Calculated properties

1. Pb<sub>3</sub>TiO<sub>5</sub> in P2<sub>1</sub>/m, monoclinic: the study of doping limits (r2SCAN+rVV10, against HSE06's band edges) E<sub>pin</sub>(p-type) − E<sub>VBM</sub> 0.26 eV, n-type dopability limit below the conduction-band minimum (CBM) 0.19 eV
2. Bi<sub>4</sub>MgO<sub>9</sub> in P2/c, monoclinic: the study of doping limits (r2SCAN, against HSE06's band edges) E<sub>pin</sub>(p-type) − E<sub>VBM</sub> 1.59 eV
3. In2Te2S in Imm2: the study of doping limits (r2SCAN, against HSE06's band edges) E<sub>pin</sub>(p-type) − E<sub>VBM</sub> 0.60 eV
4. rock-salt baria in Fm-3m, cubic: the study of doping limits (r2SCAN, against HSE06's band edges) E<sub>pin</sub>(p-type) − E<sub>VBM</sub> 0.30 eV, n-type dopability limit below the conduction-band minimum (CBM) -0.73 eV
5. Zn6VO4(PO4)3 in P1: the study of doping limits (r2SCAN, against HSE06's band edges) E<sub>pin</sub>(p-type) − E<sub>VBM</sub> 1.79 eV
6. CdBeSe2 in I-42d: the study of doping limits (r2SCAN+rVV10, against HSE06's band edges) E<sub>pin</sub>(p-type) − E<sub>VBM</sub> -0.43 eV, n-type dopability limit below the conduction-band minimum (CBM) 0.26 eV
7. chalcopyrite zinc silicon diphosphide in I-42d, tetragonal: the study of doping limits (r2SCAN, against HSE06's band edges) E<sub>pin</sub>(p-type) − E<sub>VBM</sub> -0.08 eV, n-type dopability limit below the conduction-band minimum (CBM) -0.06 eV, min(n-type doping limit below CBM, p-type doping limit above VBM) -0.08 eV
8. MgZn4O5 in P3m1: the study of doping limits (r2SCAN, against HSE06's band edges) E<sub>pin</sub>(p-type) − E<sub>VBM</sub> 0.09 eV
9. In<sub>3</sub>GaO<sub>6</sub> in Ia-3, cubic: the study of doping limits (r2SCAN, against HSE06's band edges) E<sub>pin</sub>(p-type) − E<sub>VBM</sub> 1.01 eV, n-type dopability limit below the conduction-band minimum (CBM) -1.63 eV
10. Mg5TeSe4 in I-4: the study of doping limits (r2SCAN, against HSE06's band edges) E<sub>pin</sub>(p-type) − E<sub>VBM</sub> 0.55 eV, n-type dopability limit below the conduction-band minimum (CBM) -0.614 eV
11. Cu2HgSiSe3S in Pmn21: the study of doping limits (r2SCAN, against HSE06's band edges) E<sub>pin</sub>(p-type) − E<sub>VBM</sub> 0.09 eV, n-type dopability limit below the conduction-band minimum (CBM) 0.454 eV
12. ZnInAsTe in Pmn2<sub>1</sub>, orthorhombic: the study of doping limits (r2SCAN+rVV10, against HSE06's band edges) E<sub>pin</sub>(p-type) − E<sub>VBM</sub> 0.04 eV, n-type dopability limit below the conduction-band minimum (CBM) 0.11 eV, min(n-type doping limit below CBM, p-type doping limit above VBM) 0.04 eV